Simulation summary

compound; symmetry; theory; result
TmAuSn; F-43m; r²SCAN; "thulium 5d occupation number per atom 2.2; mean energy of the filled thulium 5d states measured from the valence band edge -3.05 eV; gold 5d occupation number per atom 9.5; mean energy of the filled gold 5d states measured from the valence band edge -5.76 eV; tin 5s occupation number per atom 1.4; mean energy of the filled tin 5s states measured from the valence band edge -7.90 eV"
double perovskite Ca2CrReO6; -; r2SCAN+U; "chromium 3d occupation number per atom 4.1; mean energy of the filled chromium 3d states measured from the Fermi level -3.74 eV; rhenium 5d occupation number per atom 4.4; mean energy of the filled rhenium 5d states measured from the Fermi level -5.22 eV; oxygen 2p occupation number per atom 5.1; mean energy of the filled oxygen 2p states measured from the Fermi level -4.90 eV"
Rb2InAcCl6; P21/c; r2SCAN+rVV10; "actinium 5f occupation number per atom 0.4; mean energy of the filled actinium 5f states measured from the valence band edge -2.26 eV; chlorine 3p occupation number per atom 5.5; mean energy of the filled chlorine 3p states measured from the valence band edge -2.41 eV"
Ac2HgOsO8; #12; r²SCAN; "mercury 5d occupation number per atom 9.6; mean energy of the filled mercury 5d states measured from the valence band edge -5.50 eV; actinium 6d occupation number per atom 1.0; mean energy of the filled actinium 6d states measured from the valence band edge -2.67 eV; actinium 5f occupation number per atom 0.4; mean energy of the filled actinium 5f states measured from the valence band edge -2.11 eV"
C14H12MnN2O6; #14; r2SCAN+rVV10; "carbon 2p occupation number per atom 2.6; mean energy of the filled carbon 2p states measured from the valence band edge -5.71 eV; oxygen 2p occupation number per atom 4.8; mean energy of the filled oxygen 2p states measured from the valence band edge -5.19 eV"
C6H16Cl4N2O4Pd; #2; r2SCAN+rVV10; "carbon 2p occupation number per atom 2.5; mean energy of the filled carbon 2p states measured from the valence band edge -5.52 eV; oxygen 2p occupation number per atom 4.6; mean energy of the filled oxygen 2p states measured from the valence band edge -4.62 eV; chlorine 3p occupation number per atom 5.5; mean energy of the filled chlorine 3p states measured from the valence band edge -2.07 eV"
AmTl9Po6; #87; r2SCAN+rVV10; "thallium 6p occupation number per atom 1.2; mean energy of the filled thallium 6p states measured from the Fermi level -3.37 eV; polonium 6p occupation number per atom 4.2; mean energy of the filled polonium 6p states measured from the Fermi level -1.69 eV"
La4RhPd2; #8; r²SCAN; "lanthanum 5d occupation number per atom 2.1; mean energy of the filled lanthanum 5d states measured from the Fermi level -1.94 eV; lanthanum 4f occupation number per atom 0.2; mean energy of the filled lanthanum 4f states measured from the Fermi level -2.12 eV; rhodium 4d occupation number per atom 8.3; mean energy of the filled rhodium 4d states measured from the Fermi level -2.50 eV"
La2CrN3; #71; r²SCAN; "lanthanum 5d occupation number per atom 1.5; mean energy of the filled lanthanum 5d states measured from the Fermi level -2.30 eV; lanthanum 4f occupation number per atom 0.2; mean energy of the filled lanthanum 4f states measured from the Fermi level -1.59 eV; chromium 3d occupation number per atom 4.4; mean energy of the filled chromium 3d states measured from the Fermi level -2.52 eV"
Sc4In3; #148; r²SCAN; "scandium 3d occupation number per atom 1.8; mean energy of the filled scandium 3d states measured from the Fermi level -1.33 eV; indium 5s occupation number per atom 1.2; mean energy of the filled indium 5s states measured from the Fermi level -5.89 eV; indium 5p occupation number per atom 2.6; mean energy of the filled indium 5p states measured from the Fermi level -2.22 eV"
TlPH2Se2; #12; r2SCAN+rVV10; "thallium 6s occupation number per atom 1.9; mean energy of the filled thallium 6s states measured from the valence band edge -4.20 eV; thallium 6p occupation number per atom 0.9; phosphorus 3p occupation number per atom 3.0; hydrogen 1s occupation number per atom 0.9; mean energy of the filled hydrogen 1s states measured from the valence band edge -5.99 eV"
Rb3Cu2Br2Cl5; #139; r2SCAN+U+rVV10; "chlorine 3p occupation number per atom 5.6; mean energy of the filled chlorine 3p states measured from the Fermi level -2.22 eV"
K3Pd3As2; #166; r2SCAN+rVV10; "arsenic 4p occupation number per atom 4.0; mean energy of the filled arsenic 4p states measured from the Fermi level -2.16 eV"
NaPd4P2; #65; r²SCAN; "palladium 4d occupation number per atom 9.3; mean energy of the filled palladium 4d states measured from the Fermi level -3.15 eV; phosphorus 3p occupation number per atom 3.6; mean energy of the filled phosphorus 3p states measured from the Fermi level -4.78 eV"
CaCu4P2; #136; r²SCAN; "copper 3d occupation number per atom 9.8; mean energy of the filled copper 3d states measured from the Fermi level -3.49 eV; phosphorus 3p occupation number per atom 4.5; mean energy of the filled phosphorus 3p states measured from the Fermi level -4.09 eV"
ErOsB4; #55; r²SCAN; "erbium 5d occupation number per atom 2.1; mean energy of the filled erbium 5d states measured from the Fermi level -4.68 eV; osmium 5d occupation number per atom 6.7; mean energy of the filled osmium 5d states measured from the Fermi level -3.80 eV; boron 2p occupation number per atom 2.5; mean energy of the filled boron 2p states measured from the Fermi level -5.30 eV"